- matlockite-type bismuthyl bromide, (001) biaxial strain, ε = +0.8%: DFT-r2SCAN average electron effective mass 0.38 m_0
- Pb2ZrTiO6 in Pmm2: DFT-r2SCAN (remark: doubtful) average electron effective mass 1.15 m_0
- In6Ga2Se5S3 in Pm: DFT (LDA) average electron effective mass 0.09 m_0
- 2H-tungsten(IV) selenide in P63/mmc: DFT-PBEsol average electron effective mass 0.44 m_0
- GeBi2Te4, two-dimensional crystal, uniaxial strain εxx = -1%, x ∥ shortest lattice vector: GLLB-SC average electron effective mass 0.14 m_0
- Ga3Al2P5 in Imm2: rSCAN (remark: doubtful) average electron effective mass 0.36 m_0
- silver aluminum oxide in P63/mmc: DFT-PBEsol average electron effective mass 0.50 m_0
- Hf2SnSiO8 in I-4m2: DFT-PBEsol average electron effective mass 0.54 m_0
- MgZnHgTe3 in C222: r2SCAN+D3(BJ)-ATM average electron effective mass 0.11 m_0
- Ba3SnNb2O9 in P-3m1, shear strain of +2.25% between the [11-20] and [1-100] directions: DFT-PBEsol (remark: doubtful) average electron effective mass 1.21 m_0
- Sn3SiO8 in Cmmm: PW91 average electron effective mass 0.16 m_0
- CaSnSe2 in R-3m, (11-20) biaxial strain, ε = +1.5%: DFT-PBE average electron effective mass 0.20 m_0
- ZnAl6SiN8 in Pm: PBE+D3 average electron effective mass 0.29 m_0
- CuC5N3H4S in P21, at 6 GPa: r2SCAN+D3(BJ) (remark: doubtful) average electron effective mass 2.33 m_0
- NaHZnP2O7 in P-1, [100] axis strained uniaxially by -1.5%: DFT-PBE average electron effective mass 0.48 m_0
- Zn3InAlO6 in R3m: DFT-r2SCAN average electron effective mass 0.27 m_0
- Ag5SbS4 in Cmc21: DFT-PBEsol average electron effective mass 0.19 m_0
- MgZnO2 in C2/m, [100] axis strained uniaxially by -3.6%: DFT-PBEsol average electron effective mass 0.28 m_0
- HfSnSi2O8 in I-4m2: DFT-r2SCAN average electron effective mass 0.43 m_0
- GaAlN2 in Cm, +1% uniaxial strain along [010]: GLLB-SC average electron effective mass 0.27 m_0
- NaMgBO3 in C2/c, [100] axis strained uniaxially by -0.5%: DFT-PBE average electron effective mass 0.46 m_0
- CsCNS in Pnma: PBE+D3(BJ) average electron effective mass 0.90 m_0
- Sr2TiSnO6 in I4/m, in the unit cell of Sr2HfSnO6: optB88-vdW average electron effective mass 0.47 m_0
- Al2TaNbO8 in Cm: DFT-PBE average electron effective mass 1.55 m_0
- Cd3Hg2ZnTe6 in P3m1: DFT-PBE average electron effective mass 0.03 m_0
- silver(I) carbonate in C2/m: DFT-PBE average electron effective mass 0.55 m_0
- Pb2ZnS2Se in P3m1: DFT-PBEsol (remark: doubtful) average electron effective mass 0.29 m_0
- NaLiTaNbO6 in R3: DFT-PBE average electron effective mass 1.16 m_0
- LaScB2O6 in R-3, [11-20] axis strained uniaxially by -0.75%: DFT-r2SCAN (remark: doubtful) average electron effective mass 5.09 m_0
- lutetium orthoniobate in Cmmm: DFT-PBE average electron effective mass 0.88 m_0
- Cs2Tl2Br3Cl3 in Fmm2, [010] axis strained uniaxially by -1.6%: DFT-PBEsol (remark: doubtful: the gap is so narrow that the bands may be inverted) average electron effective mass 0.21 m_0
- Mo2Se3Te in P3m1, [11-20] axis strained uniaxially by +1%: vdW-DF-C09 (remark: doubtful) average electron effective mass 0.57 m_0